* amorphous InGaZnO4 of low density (5.53 g/cm³), Zn atom (neighbours O at 1.89, 1.93 and 2.14 Å; H at 1.67 Å; nearest metal Zn at 2.80 Å; 1.67 Å from the defect) at an O vacancy holding one H (charge -1; as H on metal; the missing O was bonded to 1 In and 2 Zn; nearest metals Zn at 1.2 Å, In at 1.9 Å, Zn at 2.1 Å, Ga at 3.1 Å and Zn at 3.7 Å): HSE06 on r2SCAN geometries (remark: such values missed their lab check; a learned potential made the glass; metals trap two of the electrons, and in HSE06 such forms are almost never as stable as charge +1; includes a lasting rearrangement of the glass) C_Q(⁶⁷Zn) 23.4 MHz, quadrupole asymmetry parameter η 0.39
* magnesium- and silicon-codoped wurtzite GaN, with 12.5% and 12.5% of cation sites occupied, respectively, 0 GPa, Ga$_{36}$Mg$_{6}$Si$_{6}$N$_{48}$ quasirandom supercell, single configuration: r2SCAN+rVV10 ECN of Ga 3.9, average bond length of Ga 1.939 Å, ECN of Si 3.9, average bond length of Si 1.777 Å, ECN of Mg 3.9, average bond length of Mg 2.030 Å
* electron-impact fragmentation of InHF$_{2}$ gas into the cation InF$_{2}$⁺ and the atomic anion H⁻: ωB97M-V//ωB97X-D3(BJ) (remark: not checked against measurements) thermochemical reaction threshold ΔE(0 K) 11.17 eV
* Gd-substituted wurtzite Al$_{0.67}$Sc$_{0.33}$N (8.33% cation-site substitution), 0 GPa, Al$_{28}$Sc$_{16}$Gd$_{4}$N$_{48}$ quasirandom supercell, single configuration: r2SCAN+rVV10 basal-plane static dielectric constant at fixed strain 10.23, static relative permittivity ε$_{r}$ along c at constant strain 13.92
* bare Ru(0001), reaction MoO2Cl2 → MoOCl2* + O* at a full inhibitor layer of acetic acid (bound by AcOH → C2H3O2* + ½ H2; 7.6 per nm²), 1.57 nm² cell: r2SCAN+rVV10 (remark: not checked against measurements; the inhibitors move aside, over an unknown barrier) transition-state energy relative to the separated reactants 1.54 eV, ΔE‡ shift of the TS level by the inhibitor (inhibited − uninhibited, best site on each) 4.60 eV, ΔE$_{rxn}$ (separated reactants → adsorbed products) 1.02 eV
* aqueous-phase Si–H scission of Si(OH)$_{2}$F-H by the OH⁻ ion, 3 additional explicit water molecules, 1 M etchant, associative mechanism: ωB97M-V/SMD//B3LYP-D4 (remark: this method missed its lab check; in ωB97M-V/SMD it lies below a neighboring minimum, so is no barrier from that side) G$_{rel}$ of the 3rd TS (H transfer, T = 25 °C, zero at separated reactants) -1.3 kJ/mol
* antipolar Pbca phase of ZrO$_{2}$ with Lu and Ta substituted on 3.12% and 3.12% of the cation sites, respectively, 0 GPa, Zr$_{30}$LuTaO$_{64}$ quasirandom supercell, single configuration: r2SCAN meta-GGA (remark: not checked against measurements) energy relative to the polar orthorhombic Pca2_1 phase -10.4 meV per formula unit
* an isolated pair of neutral N and Zn atoms, lowest electronic state found, classical scattering by the repulsive part of the potential, by centre-of-mass energy: scalar-relativistic r2SCAN (remark: not checked against measurements) σ$_{m}$ at 100 eV 2.14 Å², σ$_{m}$ at 300 eV 1.19 Å², σ$_{m}$ at 1000 eV 0.579 Å², σ$_{m}$ at 3000 eV 0.250 Å²
* RuAl [Pm-3m, cubic], freestanding [100]-oriented nanowire, 1.17 nm in diameter,, 24 atoms per unit cell, composition Al$_{12}$Ru$_{12}$, T = 300 K, transport along the wire axis: PBEsol + non-self-consistent spin-orbit coupling on rescaled r2SCAN geometries (remark: not checked against measurements; functionals differ widely on its moments) ballistic conductance 13.6 G₀, area-normalized ballistic conductance 0.990 ×10¹⁵ S/m², area-normalized ballistic conductance relative to bulk 0.782, electrical conductivity normalized to the bulk value for the same constant relaxation time 0.512
* the aqueous cleavage of the Si-N bond of SiH3-NHSiH3 (a cluster model of hydrogen-rich nitride or polysilazane) by HF2⁻, 3 further explicit waters, etchant at 1 mol/L, associative path: DLPNO-CCSD(T)/CBS//B3LYP-D4 plus ωB97M-V/SMD solvation (remark: this method missed its lab check; the change with temperature is unreliable; ωB97M-V's Si-N barriers are far below those from measured etch rates) log₁₀(k$_{TST}$/s⁻¹) per bond (80 °C, [etchant] = 1 M) 4.2
* amorphous In-Ga-Zn oxide (In:Ga:Zn = 2:1:2), Ga atom (neighbours O at 1.83, 1.84 and 1.86 Å; nearest metal In at 3.04 Å; 1.63 Å from the defect) with the most spin in its sphere at an O vacancy (charge +1; the missing O was bonded to 2 Ga and 1 Zn; nearest metals Ga at 1.6 Å, Ga at 1.9 Å, Zn at 2.1 Å, Zn at 3.0 Å and In at 3.2 Å): HSE06 on r2SCAN geometries (remark: a learned potential made the glass; this form is never the stable one in HSE06) atomic s spin population ρ$_{s}$ in the PAW sphere 0.052 electrons, spin-up minus spin-down p occupancy of the atom's PAW sphere 0.078 electrons, d-orbital spin population in the atom's PAW sphere 0.014 electrons
* an O vacancy in amorphous In-Ga-Zn oxide (In:Ga:Zn = 2:1:3), mean over samples: HSE06 hybrid DFT (remark: a learned potential made the glass; not checked against measurements; the RPA puts such levels lower in energy; some of its traps are shallow in r2SCAN, and may ionise in a larger cell) defect level +2/0 below E$_{C}$ (positive = below the CBM), with each charge state at its minimum-energy site -0.46 eV
* elementary step RhF* → Rh* + F* on Rh(111) in the presence of 23.8 preadsorbed B* per nm², slab area 1.01 × 10⁻¹⁴ cm² per cell: optB88-vdW//rev-vdW-DF2 (remark: the same calculation in rev-vdW-DF2 missed its lab check on clean surfaces' barriers; the surface itself rearranges; the layer rearranges into a lower form than its reference; an adsorbed state may be short-lived; the layer has a lower arrangement that the search missed; the saddle has no imaginary mode on a rigid slab; counts from the reactant's rearranged layer) activation energy of the reverse reaction from the separately adsorbed products 1.63 eV
* gaseous Ni(MeCp)F, name: fluoro(methylcyclopentadienyl)nickel: PBE0-D3(BJ)//ωB97X-D3(BJ) (remark: the singlet is spin-contaminated, so the true gap is probably about twice this) electronic energy difference (singlet minus triplet) 0.48 eV
* Si(001)-(2×1):H surface, apart from the reacting sites, reaction BH3(g) → BH2* + H* (dissociative adsorption) at the two atoms of one dimer (bare Si and bare Si), slab model with a 2.36 nm² lateral cell: RPBE//r2SCAN+rVV10 (remark: not checked against measurements) product energy referenced to the separated reactants -1.78 eV
* aqueous-phase H$_{2}$O$_{2}$ oxidation of the Si-Si bond in a SiH$_{2}$(OH)-Si(SiH$_{3}$)$_{2}$GeH$_{3}$ cluster representing SiGe, 1 M etchant, +3 explicit H2O, multi-step oxidation: LC-ωPBE-D3(BJ)/SMD//B3LYP-D4 (remark: this method missed its lab check; in ωB97M-V/SMD it lies below a neighboring minimum, so is no barrier from that side) free energy of TS1 (Si–O formation with H transfer) relative to the isolated reactants at 25 °C 70.3 kJ/mol, Gibbs free energy of the second transition state (H transfer) relative to the separated reactants at 25 °C 81.6 kJ/mol
* single Mo adatom on S-covered Cu(100) (θ_S = 0.25 ML): transition-state theory on RPBE with r2SCAN+rVV10's prefactor (remark: not checked against measurements; the adatom is metastable, as it's lower once it enters or rearranges the surface; functionals disagree on its spin; the added element's arrangement is assumed) single-path hopping rate in the most favourable direction at 25 °C 30 s⁻¹, single-path hopping rate in the most favourable direction at 100 °C 4800 s⁻¹, single-path hopping rate in the most favourable direction at 250 °C 1.5e+06 s⁻¹, single-path hopping rate in the most favourable direction at 400 °C 3.8e+07 s⁻¹
* CH$_{2}$NH(ads) → CHNH(ads) + H(ads) on TiSi(210) (Si termination, b < c < a setting): r2SCAN+rVV10//rev-vdW-DF2 (remark: not checked against measurements) ΔE$_{rxn}$ (species adsorbed separately) 0.12 eV
* an S vacancy near the interface of amorphous HfO2 on monolayer WS2, 1.5 Å into the monolayer WS2 from interface 1, total charge 0, reaction: the S vacancy + H2 → 2 H on its cations: r2SCAN+rVV10 (remark: one path at one site in one model; only H's modes are counted; not checked against measurements) vibrational zero-point term in the forward activation barrier for ¹H 0.014 eV, change in forward barrier height due to zero-point energy, deuterated 0.010 eV, ΔZPE‡_rev (H) -0.041 eV, ΔZPE of the reverse barrier with deuterium -0.029 eV, ZPE correction to the reaction energy (H) 0.055 eV, ΔE$_{ZPE}$ (reaction, D) 0.039 eV
* Rh-atom interstitial in amorphous SiCN:H film material with hydrogen concentration of 39 at.%, charge q = +1, average of all cells: r2SCAN meta-GGA (remark: the glass is a bond-switching model) atoms-in-molecules charge of Rh in the pre-migration state -0.24 e, net magnetic moment (spin) before the hop 0 Bohr magnetons, NN distance of Rh (initial state, IS, of the migration path) 1.55 Å, initial-state strain energy of the glass matrix for migration 4.62 eV
* the reaction 2 MoOCl3(g) + 2/3 B2H6(g) → Mo(s) + MoO2Cl2(g) + 4/3 BCl3(g) + 2 H2(g): CCSD(T) with measured sublimation enthalpies reaction enthalpy ΔH at T = 298 K -2.64 eV
* the Σ7 (321)[-111] symmetric tilt grain boundary in fluorite CoSi2: r2SCAN meta-GGA (remark: not checked against measurements; may include another fault beside the boundary; a lower structure may exist) grain-boundary energy, γ$_{GB}$ 1.311 J/m2, grain boundary excess volume per unit area 0.16 Å
* interstitial C in the subsurface of Si-terminated Mo$_{3}$Si(110), 1.5 C nm⁻², minimum-energy site for 2.15 Å ≤ depth ≤ 4.3 Å: rev-vdW-DF2 z(C) − z(top atoms of clean surface) -3.89 Å, C–Si NN distance 1.77 Å, C–Mo NN distance 1.95 Å, AIM atomic charge q_C -1.76 e
* P21/c monoclinic phase of ZrO$_{2}$ with Ti dopants occupying 12.5% of cation sites, 0 GPa, Zr$_{28}$Ti$_{4}$O$_{64}$ quasirandom supercell, single configuration: r2SCAN+rVV10 mean Bader net atomic charge on titanium 2.35 e, mean Bader net atomic charge on zirconium 2.68 e, mean Bader net atomic charge on oxygen -1.32 e
* a-HfO$_{2}$ slab with 6.7 surface OH per nm², reaction O-H* + HfCl4 → O-HfCl3* + HCl at a full inhibitor layer of pyrrole (bound by pyrrole + OH* → C4H4N* + H2O; 3.3 per nm²), less one molecule per cell,, 1.19 nm² supercell, gas pressure 10 Pa: transition-state theory on optB88-vdW//r2SCAN+rVV10 (remark: not checked against measurements; one patch of a glass that a learned potential made; with estimated vibrations) k$_{B}$ T² d ln k/dT for the reaction from the adsorbed state at 250 °C 1.33 eV, log10 of the forward rate constant from the adsorbed state (s⁻¹) at 250 °C 0.3, log10(k_−1/s⁻¹) for the reverse step at 250 °C 10.2, decadic logarithm of the rate constant for release of the gaseous product from the surface in s⁻¹ at 250 °C 12.4, log10 of the reaction probability at 250 °C 0.0
* the aqueous conversion of [In(C4H5NO4)(H2O)3]⁺ (octahedral, singlet, ligand bound by 1 amine N and 2 carboxyl O) to [In(C4H5NO4)(H2O)4]⁺ (capped trigonal prismatic, singlet, ligand bound by 1 amine N and 2 carboxyl O), balanced by liquid water; ligand, in any protonation state: L-aspartate: ωB97M-V/SMD//B3LYP-D4 with no outer waters (remark: not checked against measurements) standard-state Gibbs free energy change (25 °C) 12.3 kJ/mol
* tetragonal P4mm BaTiO$_{3}$(001) ferroelectric capacitor with Pt(001) electrodes under short-circuit boundary conditions, 16 cation planes thick, ending in TiO2 below and BaO above, fcc Pt strained to fit the film, abrupt single-domain model, polarized toward the top interface, reached by spontaneous reversal from the opposite polarity, at the interface that the polarization points away from: r2SCAN+rVV10 (remark: not checked against measurements) area-normalised count of contacts from film oxygen to electrode platinum 12.7 per nm², shortest O(film)–Pt(electrode) distance 2.10 Å, average O(film)–Pt(electrode) contact distance 2.11 Å, area-normalised count of contacts from film titanium to electrode platinum 25.4 per nm², shortest Ti(film)–Pt(electrode) distance 2.94 Å, average Ti(film)–Pt(electrode) contact distance 2.95 Å
* CH$_{3}$F* → CH$_{3}$* + F* on the Al-terminated θ-CuAl$_{2}$(001) surface: harmonic transition-state theory on RPBE//rev-vdW-DF2 (remark: a structure isn't fully relaxed) log10(k$_{f}$/s⁻¹) at 200 °C 9.3, log10(k$_{f}$/s⁻¹) at 300 °C 9.9, log10(k$_{f}$/s⁻¹) at 400 °C 10.3, log10(k$_{rev}$/s⁻¹) at 300 °C, per site at unit coverages -11.7, log₁₀ of the surface reaction probability per collision from the gas phase at 300 °C -5.6
* zinc-blende Si$_{0.5}$Ge$_{0.5}$ [F-43m, cubic], Ag dopant on a Si site, chemically ordered alloy, most stable configuration at every charge state: r2SCAN meta-GGA (remark: the spin is unsure; not checked against measurements) (0/-) defect level above the top of the valence band 0.36 eV, pressure coefficient of ε(0/-1) − E$_{V}$ -2 meV/GPa, rate of change with pressure of E$_{C}$ − E$_{T}$ for the (0/-1) level -16 meV/GPa
* amorphous SiO$_{2}$ with an areal OH density of 4.1 groups/nm², reaction O-H* + (O)2MoCl3* → (O)3MoCl2* + HCl (later ligand exchange; following O-H* + MoCl5 → O-MoCl4* + HCl and then O-H* + O-MoCl4* → (O)2MoCl3* + HCl; the grafted Mo is bonded to two O of the surface), slab model with a 1.45 nm² lateral cell: HSE06-D3(BJ)//r2SCAN+rVV10 with a CCSD(T) cluster correction (remark: r2SCAN+rVV10 missed its lab check on barriers; one patch of a glass that a learned potential made) activation energy 0.97 eV, E$_{a}$,rev (from adsorbed products) 0.10 eV, overall kinetic barrier for reaction and desorption (largest cumulative climb between any state and a later one) 0.97 eV
* aqueous cleavage of the Si-O bond of Si(OH)3-OAl(OH)3⁻ (a cluster model of a silicate of Al) by water, 3 additional explicit water molecules, pure water, associative pathway, not the lowest one found: LC-ωPBE-D3(BJ)/SMD//B3LYP-D4 (remark: this method missed its lab check; the metal has fewer neighbors than in many solids, so may react far more easily than its film; the metal may hold too few waters; forms with a further bridge, which can be much lower, were left out) free energy of activation ΔG$_{act}$ (25 °C, max. rise from reactants or any prior minimum) 110.7 kJ/mol
* calcium- and titanium-codoped wurtzite AlN, with 8.33% and 8.33% of cation sites occupied, respectively, (0001) layer biaxially strained by -3%, one Al$_{40}$Ca$_{4}$Ti$_{4}$N$_{48}$ quasirandom cell, no configurational averaging: r2SCAN+rVV10 volume per cation 21.14 Å³, c/a 1.664, average internal structural parameter u 0.3756, half the trace of the in-plane stress tensor (tensile positive) -12.9 GPa